Calculated properties

We ran r²SCAN ΔSCF on a Zn atom (neighbours O at 1.93, 1.96, 1.99 and 2.00 Å; nearest metal Zn at 2.93 Å) in amorphous Ga-Zn oxide (Ga:Zn = 1:5) (defect-free, quenched sample 4) (remark: not checked against measurements; a learned potential made the glass) and found that its Zn 2p BE shift vs. mean Zn BE of the defect-free film is -0.04 eV.

We ran r²SCAN ΔSCF on a Zn atom (with a share of the trapped electrons; neighbours O at 1.93, 1.95 and 2.47 Å; nearest metal Zn at 2.51 Å; 1.41 Å from the defect) at an O vacancy (charge 0; the missing O was bonded to 1 Ga and 3 Zn; nearest metals Zn at 1.4 Å, Zn at 1.8 Å, Zn at 1.8 Å, Ga at 3.2 Å and Zn at 3.2 Å) in amorphous Ga-Zn mixed oxide with a molar Ga-to-Zn ratio of 1:2 (remark: not checked against measurements; a learned potential made the glass; includes a lasting rearrangement of the glass) and found that its Zn 2p BE shift vs. mean Zn BE of the defect-free film is -0.09 eV.

When a Zn atom (bonded to 3 O at 1.93 to 2.10 Å and 1 N at 2.04 Å; bonded to the added N; 5.4 Å into the amorphous InGaZn4O7 from the interface) at N on O's site with added H (charge 0; 6.8 Å into the amorphous InGaZn4O7 from the interface) in a stack of Al<sub>2</sub>O<sub>3</sub> on InGaZn<sub>4</sub>O<sub>7</sub> (both amorphous) is calculated with HSE06 ΔSCF (remark: atoms' shifts narrowly missed their lab check; one small model of the interface; includes a wider rearrangement of the stack), the E<sub>B</sub>(Zn 2p, with defect) − E<sub>B</sub>(Zn 2p, same atom without defect) is 0.33 eV.

When a Zn atom (neighbours O at 1.95, 1.99, 2.11 and 2.26 Å; nearest metal Ga at 3.04 Å; 3.37 Å from the defect) at an O vacancy (charge +2; the missing O was bonded to 2 Ga and 2 Zn; nearest metals Ga at 1.8 Å, Ga at 2.0 Å, Zn at 2.1 Å, Zn at 2.6 Å and Zn at 3.4 Å) in amorphous Ga-Zn mixed oxide with a molar Ga-to-Zn ratio of 1:1 is calculated with r²SCAN ΔSCF (remark: not checked against measurements; a learned potential made the glass; without the cell's charged background, about 0.2 eV higher per unit of positive charge), the Zn 2p BE shift vs. mean Zn BE of the defect-free film is 0.80 eV.

We ran r²SCAN ΔSCF on a Zn atom (neighbours O at 1.92, 1.98 and 2.14 Å; H at 1.64 Å; nearest metal Zn at 2.72 Å; 1.64 Å from the defect) at an O vacancy with one H 4.2 Å away (charge -1; as H on metal; the missing O was bonded to 2 In, 1 Ga and 1 Zn; the metals nearest to the vacant site are In at 1.6 Å, In at 2.0 Å, Zn at 2.2 Å, Ga at 3.3 Å and Ga at 3.4 Å) in non-crystalline InGaZnO<sub>4</sub> (remark: not checked against measurements; a learned potential made the glass; metals trap two of the electrons, and in HSE06 such forms are almost never as stable as charge +1; without the cell's charged background, about 0.2 eV higher per unit of positive charge) and found that its Zn 2p BE shift vs. mean Zn BE of the defect-free film is 0.11 eV.

We ran LAK ΔSCF on r²SCAN geometries on a Zn atom (with a share of the trapped electrons; neighbours O at 1.87, 1.89 and 1.89 Å; nearest metal Zn at 2.91 Å; 2.4 Å from the defect) at an O vacancy (charge 0; the missing O was bonded to 2 In and 2 Zn; nearest metals In at 1.5 Å, Zn at 1.9 Å, Zn at 2.4 Å, In at 2.5 Å and Zn at 2.9 Å) in amorphous In-Zn oxide (In:Zn = 1:2) (remark: not checked against measurements; a learned potential made the glass; includes a lasting rearrangement of the glass) and found that its Zn 2p BE shift vs. mean Zn BE of the defect-free film is 0.13 eV.

When a Zn atom (neighbours O at 1.90, 1.93 and 2.01 Å; H at 1.82 Å; nearest metal Zn at 2.85 Å; 1.82 Å from the defect) at an O vacancy holding one H (charge +1; as H on metal; the missing O was bonded to 2 In and 2 Zn; nearest metals Zn at 2.0 Å, In at 2.2 Å, Zn at 2.3 Å, In at 2.4 Å and In at 2.8 Å) in amorphous In-Zn mixed oxide with a molar In-to-Zn ratio of 1:5 is calculated with r²SCAN ΔSCF (remark: not checked against measurements; a learned potential made the glass; without the cell's charged background, about 0.2 eV higher per unit of positive charge), the Zn 2p BE shift vs. mean Zn BE of the defect-free film is -0.05 eV.

When a Zn atom (neighbours O at 1.85, 1.86, 2.13 and 2.15 Å; nearest metal Zn at 2.77 Å; 2.11 Å from the defect) at an O vacancy (charge +2; the missing O was bonded to 1 In and 2 Zn; nearest metals Zn at 2.0 Å, Zn at 2.1 Å, In at 2.2 Å, Zn at 3.4 Å and Zn at 3.6 Å) in amorphous In-Zn mixed oxide with a molar In-to-Zn ratio of 1:1 is calculated with LAK ΔSCF on r²SCAN geometries (remark: not checked against measurements; a learned potential made the glass; without the cell's charged background, about 0.2 eV higher per unit of positive charge), the Zn 2p BE shift vs. mean Zn BE of the defect-free film is 0.25 eV.

We ran HSE06 ΔSCF on a Zn atom (bonded to 2 O at 1.91 to 1.93 Å and 1 N at 1.92 Å; bonded to the added N; 1.0 Å into the amorphous InGaZnO4 from the interface) at an O vacancy with 2 N in place of 2 O beside it (charge 0; 2.6 Å into the amorphous InGaZnO4 from the interface) in a stack of amorphous InGaZnO<sub>4</sub> capped with amorphous SiO<sub>2</sub> (model no. 2) (remark: atoms' shifts narrowly missed their lab check; one small model of the interface; includes a wider rearrangement of the stack; atoms move off their sites) and found that its E<sub>B</sub> − ⟨E<sub>B</sub>⟩ for Zn 2p (average taken inside the amorphous InGaZnO<sub>4</sub> without the defect) is 0.00 eV.

When a Zn atom (bonded to 4 O at 1.92 to 2.26 Å; 2.6 Å from the defect's centre; 0.9 Å into the amorphous In3GaZn2O8 from the interface) at an O vacancy (charge +2; 0.4 Å into the amorphous Al2O3 from the interface) in a stack of Al<sub>2</sub>O<sub>3</sub> on In<sub>3</sub>GaZn<sub>2</sub>O<sub>8</sub> (both amorphous) is calculated with PBEsol ΔSCF on HSE06 geometries (remark: atoms' shifts narrowly missed their lab check; one small model of the interface; includes a wider rearrangement of the stack), the E<sub>B</sub> − ⟨E<sub>B</sub>⟩ for Zn 2p (average taken inside the amorphous In<sub>3</sub>GaZn<sub>2</sub>O<sub>8</sub> without the defect) is 0.87 eV, the Zn 2p binding energy shift due to initial-state effects, relative to the line averaged over the interior of the amorphous In<sub>3</sub>GaZn<sub>2</sub>O<sub>8</sub> before the defect is introduced is 0.55 eV and the Zn 2p CLS, screening part (ref. mean line inside defect-free a-In<sub>3</sub>GaZn<sub>2</sub>O<sub>8</sub>) is 0.32 eV.

We ran HSE06 ΔSCF on r²SCAN geometries on a random atom in amorphous In-Zn oxide (In:Zn = 1:3) (defect-free) (remark: not checked against measurements; a learned potential made the glass) and found that its Zn 2p BE shift vs. the defect-free film's Zn mean (average of the 10 sites with 4 O as bonded neighbors) is -0.04 eV and its Zn 2p BE shift vs. the defect-free film's Zn mean (average of the 4 sites with 5 O as bonded neighbors) is 0.01 eV.

When a Zn atom (neighbours O at 1.99, 2.01 and 2.04 Å; H at 1.63 Å; nearest metal Zn at 3.16 Å; 1.63 Å from the defect) at interstitial H (charge -1; as H on metal; nearest metals Zn at 1.6 Å, In at 2.3 Å, In at 2.6 Å, Zn at 3.7 Å and Ga at 3.7 Å) in a-In–Ga–Zn–O with cation ratio In:Ga:Zn = 3:1:1 is calculated with HSE06 ΔSCF on r²SCAN geometries (remark: not checked against measurements; a learned potential made the glass; usually not the lowest form at this charge; includes a lasting rearrangement of the glass; without the cell's charged background, about 0.2 eV higher per unit of positive charge), the Zn 2p BE shift vs. mean Zn BE of the defect-free film is -0.01 eV.

We ran LAK ΔSCF on r²SCAN geometries on a Zn atom (neighbours O at 1.99, 2.00 and 2.01 Å; H at 1.60 Å; nearest metal Zn at 2.66 Å; 1.6 Å from the defect) at interstitial H (charge -1; as H on metal; nearest metals Zn at 1.6 Å, Zn at 1.9 Å, Ga at 2.5 Å, Zn at 2.6 Å and Ga at 3.0 Å) in a-In–Ga–Zn–O with cation ratio In:Ga:Zn = 1:1:2 (remark: not checked against measurements; a learned potential made the glass; usually not the lowest form at this charge; without the cell's charged background, about 0.2 eV higher per unit of positive charge) and found that its Zn 2p BE shift vs. mean Zn BE of the defect-free film is -0.01 eV.

We ran r²SCAN ΔSCF on a vacancy of S next to a vacancy of S in zinc-blende ZnS (space group F-43m) (charge +2, atom: Zn with 3 S at 2.23 to 2.26 Å, 2.9 Å from the defect) (remark: such values missed their lab check, which had only other elements) and found that its binding-energy shift of the Zn 2p photoemission peak from its position in the defect-free material is 1.40 eV, its Zn 2p initial-state CLS vs. defect-free bulk is 1.39 eV and its screening contribution to the Zn 2p binding-energy shift with respect to the pristine crystal is 0.01 eV.

When a Zn atom (with a share of the trapped electrons; neighbours O at 1.96, 2.02 and 2.03 Å; nearest metal Zn at 2.51 Å; 2.81 Å from the defect) at interstitial H (charge -1; as a hydroxyl; nearest metals Zn at 2.3 Å, Zn at 2.3 Å, Zn at 2.6 Å, Zn at 2.7 Å and In at 2.8 Å) in amorphous In-Ga-Zn oxide (In:Ga:Zn = 1:3:6) is calculated with r²SCAN ΔSCF (remark: not checked against measurements; a learned potential made the glass; metals trap two of the electrons, and in HSE06 such forms are almost never as stable as charge +1; without the cell's charged background, about 0.2 eV higher per unit of positive charge), the Zn 2p BE shift vs. mean Zn BE of the defect-free film is 0.04 eV.

We ran PBEsol ΔSCF on r²SCAN geometries on a Ge<sub>Zn</sub> center in zincblende ZnSe (charge 0, atom: Zn with 4 Se at 2.44 to 2.45 Å, 4.1 Å from the defect) (remark: such values missed their lab check, which had only other elements) and found that its binding-energy shift of the Zn 2p photoemission peak from its position in the defect-free material is -0.01 eV.